Formula & Case & Functional & Remark & Result \\
\hline
cubic diamond (carbon) & substitutional Co atom, charge 0, spin 1/2, about C2v symmetry, nucleus: C with 4 C at 1.52 to 1.56 Å, 2.48 Å from the atom with the most spin, mean of 4 alike & HSE & - & isotropic ¹³C hyperfine coupling constant -7.87 MHz; ¹³C anisotropic hyperfine parameter b (A∥ = a + 2b) 0.58 MHz; N↑ − N↓ in the atom's Voronoi cell -0.003 electrons; s contribution to the site's PAW-sphere spin magnetisation -0.001 electrons; atomic p spin population ρp (PAW sphere) -0.005 electrons \\
3C-silicon carbide & pair made of an Al-on-Si substitution and an Al-on-Si substitution, 3C polytype, charge -1, spin 1/2, about C2v symmetry, nucleus: C with 2 Si at 1.83 Å and 2 Al at 2.01 Å, with the most spin & r²SCAN on HSE06 geometries & in a test radical the isotropic part was over 25% off the all-electron value & isotropic ¹³C hyperfine coupling constant 43.5 MHz; ¹³C anisotropic hyperfine parameter b (A∥ = a + 2b) 33.3 MHz \\